1T-Gd2CCl2 [P-3m1, trigonal] by r2SCAN+rVV10 → basal-plane hole effective mass 1.2 m_e
ScBaTe3 [C2/m, monoclinic] by r2SCAN+rVV10 → m_h* (∥ b) 0.59 m_e, effective mass of holes in the c direction 0.64 m_e, hole effective mass perpendicular to the bc plane 7.0 m_e
NpScTl2Se4 [P2/m, monoclinic] by r2SCAN+rVV10 → m_h* (∥ b) 0.27 m_e, hole effective mass along the a axis 8.0 m_e
CaAlCmO4 [I4mm] by r2SCAN → basal-plane hole effective mass 2.1 m_e, effective mass of holes in the c direction 3.4 m_e
Rb2KCl3 [Immm] by r2SCAN+rVV10 → effective mass of holes in the c direction 4.0 m_e, hole effective mass along the a axis 4.0 m_e, m_h* (∥ b) 4.0 m_e
C18H6Ca3O12 [R-3, rhombohedral] by r2SCAN+rVV10 → basal-plane hole effective mass 48 m_e, effective mass of holes in the c direction 48 m_e
ZnSO4 [Cmcm] by r2SCAN → effective mass of holes in the c direction 1.8 m_e, m_h* (∥ b) 1.9 m_e, hole effective mass along the a axis 2.0 m_e
UNdBr6 [Amm2, orthorhombic] by r2SCAN+rVV10 → m_h* (∥ b) 0.70 m_e
ordered Cs0.5Rb0.5FeCl4 [C2/m, monoclinic] by r2SCAN+U+rVV10 → hole effective mass at 9° from the normal to the bc plane 2.1 m_e, m_h* (∥ b) 4.2 m_e, hole effective mass at 9° from the c axis 7.4 m_e
AgTl2Rb3Cl6 [C2/m, monoclinic] by r2SCAN+rVV10 → m_h at 8° to [100] 19 m_e, hole effective mass at 8° from the normal to the ab plane 28 m_e, m_h* (∥ b) 41 m_e
C18H14N8 [P-1, triclinic] by r2SCAN+rVV10 → hole effective mass at 24° from the normal to the bc plane 8.3 m_e, hole mass 29° off the (010) normal 22 m_e, hole effective mass at 10° from [111] 40 m_e
layered double perovskite SnCuLa2O6 by r2SCAN → hole effective mass at 14° from the c axis 2.9 m_e, hole effective mass at 14° from the normal to the bc plane 3.9 m_e, m_h* (∥ b) 4.1 m_e